zinc-blende gallium arsenide, substitutional erbium impurity at the gallium site, neutral, 1e20 defects/cm³, 300 K, relaxation-time approximation by HSE06 (partly with r2SCAN force constants) + T-matrix and Boltzmann transport (remark: the same calculation in r2SCAN missed its lab check; from a small supercell, whose images affect the defect strongly) -> cut-off frequency below which phonon modes account for 50% of the lattice heat conduction 2.2 THz, MFP below which phonons contribute 50% of the lattice thermal conductivity 89 nm
wurtzite AlN [P63mc], Zr on Al's site, neutral, 1 unpaired electron, 1e20 defects/cm³, 300 K, relaxation-time approximation by r2SCAN + T-matrix and Boltzmann transport (remark: this method missed its lab check; leaves out scattering by the defect's spin or reorientation; the change in the bonds probably reaches beyond the atoms calculated; the force constants are rough) -> cut-off frequency below which phonon modes account for 50% of the lattice heat conduction 7.5 THz, MFP below which phonons contribute 50% of the lattice thermal conductivity 35 nm
3C-silicon carbide, substitutional bismuth impurity at the silicon site, charge +1, no free-carrier scattering, 1e20 defects/cm³, 300 K, relaxation-time approximation by HSE06 (partly with r2SCAN force constants) + T-matrix and Boltzmann transport (remark: the same calculation in r2SCAN missed its lab check on dopants that give free carriers; the defect's scattering is probably a little low; from a small supercell, whose images affect the defect strongly) -> cut-off frequency below which phonon modes account for 50% of the lattice heat conduction 7.0 THz, MFP below which phonons contribute 50% of the lattice thermal conductivity 73 nm
monoclinic HfO2 [P21/c], Y on Hf's site, charge -1, no free-carrier scattering, 1e20 defects/cm³, 300 K, relaxation-time approximation by r2SCAN + T-matrix and Boltzmann transport (remark: this method missed its lab check on dopants that give free carriers; the defect's scattering is probably a little low; the host's anharmonic force constants fit less well than usual) -> cut-off frequency below which phonon modes account for 50% of the lattice heat conduction 2.2 THz, MFP below which phonons contribute 50% of the lattice thermal conductivity 42 nm
α-Al2O3 [R-3c], C on O's site, charge -1, 1 unpaired electron, no free-carrier scattering, 1e20 defects/cm³, 300 K, relaxation-time approximation by HSE06 (partly with r2SCAN force constants) + T-matrix and Boltzmann transport (remark: the same calculation in r2SCAN missed its lab check on dopants that give free carriers; the defect's scattering is probably a little low; leaves out scattering by the defect's spin or reorientation) -> cut-off frequency below which phonon modes account for 50% of the lattice heat conduction 4.7 THz, MFP below which phonons contribute 50% of the lattice thermal conductivity 55 nm
cubic boron nitride [F-43m, No. 216], fluorine at an interstitial site, charge -1, no free-carrier scattering, 1e20 defects/cm³, 300 K, relaxation-time approximation by HSE06 (partly with r2SCAN force constants) + T-matrix and Boltzmann transport (remark: the same calculation in r2SCAN missed its lab check on dopants that give free carriers; the defect's scattering is probably a little low) -> cut-off frequency below which phonon modes account for 50% of the lattice heat conduction 5.5 THz, MFP below which phonons contribute 50% of the lattice thermal conductivity 590 nm
alpha-gallium oxide, substitutional titanium impurity at the gallium site, charge +1, no free-carrier scattering, 1e20 defects/cm³, 300 K, relaxation-time approximation by r2SCAN + T-matrix and Boltzmann transport (remark: this method missed its lab check on dopants that give free carriers; the defect's scattering is probably a little low) -> cut-off frequency below which phonon modes account for 50% of the lattice heat conduction 2.6 THz, MFP below which phonons contribute 50% of the lattice thermal conductivity 67 nm
C [Fd-3m], Sc on C's site, charge -1, no free-carrier scattering, 1e20 defects/cm³, 300 K, relaxation-time approximation by r2SCAN + T-matrix and Boltzmann transport (remark: this method missed its lab check on dopants that give free carriers; may not be converged in the phonon mesh) -> cut-off frequency below which phonon modes account for 50% of the lattice heat conduction 9.7 THz, MFP below which phonons contribute 50% of the lattice thermal conductivity 180 nm